Computed values

Q: What does r2SCAN ΔSCF on r2SCAN+rVV10 geometries give for a surface Ru atom (bonded to 9 Ru, and to Cl of the adsorbate; 1.2 Å below the adsorbate-free surface's top heavy atom) beside intact adsorbed WOCl4 on Ru(0001)-(2×2) with 0.25 ML of O in hcp sites (coverage 0.99 per nm²) (remark: its lab check passed, but had no case like this; at best metastable, as a reacted form is lower)?
A: The Ru 3d5/2 core-level binding energy (CLBE, Fermi-level reference, aligned to one measured peak) is 279.63 eV, the ΔBE(Ru 3d5/2) vs. the substrate peak is -0.36 eV, the initial-state contribution to the Ru 3d5/2 core-level shift relative to the substrate peak is -0.30 eV and the final-state relaxation term in BE(Ru 3d5/2) − BE(substrate Ru 3d5/2) is -0.06 eV.

Task: estimate the ωB97M-V//ωB97X-D3(BJ) result for the bimolecular gas-phase exchange RhCl3 + SiH(CH3)3 → RhHCl2 + SiCl(CH3)3 (remark: not checked against measurements; a ground state's spin is unsure).
Answer: ΔH‡ (298 K, triplet path, vs. separated reactants) -80.6 kJ/mol

Q: What does HSE06 ΔSCF on r2SCAN+rVV10 geometries give for a C atom (in C2H6Ga; bonded to 3 H and Ga; one of 2 alike) of reacted GaMe3 (split into C2H6Ga (on O) and CH3 (on Al)) on bare amorphous Al2O3 (coverage 0.90 per nm²) (remark: not checked against measurements; one small patch, and a learned potential made the glass; other products may be lower)?
A: The C 1s core-electron binding energy shift (ΔCEBE) from C attached to 3 H and one Ga in gaseous Me3Ga is -0.36 eV.

Task: estimate the HSE06 ΔSCF result for a Ga atom (bonded to 1 Ga at 2.37 Å and 3 As at 2.48 to 2.50 Å; bonded to the added Ga; 6.3 Å into the Al0.25Ga0.75As from the interface) at Ga on As's site (charge -2; 5.0 Å into the Al0.25Ga0.75As from the interface) in a stack of pseudomorphic Al0.25Ga0.75As on GaAs(001) (remark: atoms' shifts narrowly missed their lab check; one small model of the interface; the alloy is an ordered stand-in).
Answer: EB(Ga 2p, with defect) − EB(Ga 2p, same atom without defect) -1.29 eV

Task: estimate the r2SCAN+rVV10//rev-vdW-DF2 result for SiF2CH3* → SiFCH3* + F* on Co/Si-terminated CoSi2(110) (remark: the same calculation in rev-vdW-DF2 missed its lab check).
Answer: ETS − EIS, with the adsorbed reactant as initial state 0.44 eV

Task: estimate the LAK on r2SCAN geometries result for an O atom (bonded to 1 In, 1 Ga and 1 Zn; 3.15 Å from the defect) at interstitial H (charge -1; as a hydroxyl; nearest metals Ga at 2.3 Å, In at 2.3 Å, In at 2.6 Å, In at 2.9 Å and Ga at 2.9 Å) in amorphous In-Ga-Zn-O (In:Ga:Zn = 3:2:1) (remark: such values missed their lab check; a learned potential made the glass; it may ionize in a larger cell; metals trap two of the electrons, and in HSE06 such forms are almost never as stable as charge +1).
Answer: C_Q (e²qQ/h) of ¹⁷O 5.36 MHz

Q: What does r2SCAN give for Al migration by the vacancy mechanism in IrSi (Pnma) (on Si's site, paired with a vacancy of Si, axes b < a < c)?
A: The Bader charge of Al in the lowest-energy configuration is 2.21 e, the local magnetic moment on Al in the most stable configuration is 0 μ_B, the relaxation volume in the lowest-energy state is -3.1 Å3, the d_min(Al-Ir) in the lowest-energy configuration is 2.48 Å and the d_min(Al-Si) in the lowest-energy configuration is 2.73 Å.

Task: estimate the TASK on r2SCAN geometries result for As-doped Si3Ge (P-4m2, 1.04% of Si sites substituted, 3.8×10²⁰ cm⁻³) (ordered alloy, periodic array of neutral dopants, site beside 2 Si and 2 Ge, at the undoped r2SCAN lattice, site symmetry mm2, no spin-orbit coupling) (remark: not checked against measurements; another form is close in energy, and other methods may prefer it; the sampled k-points may miss some valleys).
Answer: εF − εc 0.338 eV

Q: What does PBEsol give for the band of the torsion of OH bonded to Hf (mixed with the skeletal bend at Hf bonded to Cl and four O; the lower in wavenumber of 2 such; one mode per cell) at the reacting site before the step O-HfCl(OH)2* + H2O → O-Hf(OH)3* + HCl (earlier: HfCl4 binds at O-H and loses Cl as HCl, then H2O replaces the grafted group's Cl with OH, releasing HCl (twice)) on α-cristobalite SiO2(101) surface with 4.9 single silanol groups per nm² (1.6 nm² cell) (remark: such values missed their lab check in r2SCAN+rVV10; less sure, as it couples to atoms that were held)?
A: The harmonic frequency ω is 317 cm⁻¹.

Task: estimate the r2SCAN result for interstitial N at the coincidence interface of Si-terminated CoSi2(111) with N-terminated wurtzite AlN(000-1) (one solute atom per 1.10 nm², matched at 9:13 surface cells, rotated by 13.9°, AlN strained by 0.7% and 0.7%) (remark: this method missed its lab check; an idealized interface, with no sites tried inside the AlN; the conductor would break within itself first; includes a transfer of charge that parted faces wouldn't have).
Answer: Rice-Wang strengthening energy per solute atom (positive = strengthening, negative = embrittling), solute remaining on the AlN surface 1.05 eV and change in work of separation per unit area, solute on the AlN fracture surface 0.15 J/m^2

Task: estimate the r2SCAN+rVV10 result for a single Ta adatom at an A step (with a square microfacet) of Ir(111).
Answer: adatom energy at the step bottom relative to the terrace -1.636 eV

Q: What does DD-RSH-CAM give for Re on the Y site in Y3Al5O12 garnet (remark: spin-orbit coupling matters here, and is left out; less sure for a partly filled d or f shell; the host's gap may be too wide)?
A: The trap level Et − Ev (3+/2+) is 2.13 eV, the trap depth Ec − Et (3+/2+) is 5.95 eV, the trap level Et − Ev (2+/+) is 3.29 eV, the trap depth Ec − Et (2+/+) is 4.79 eV, the trap level Et − Ev (+/0) is 5.07 eV and the trap depth Ec − Et (+/0) is 3.01 eV.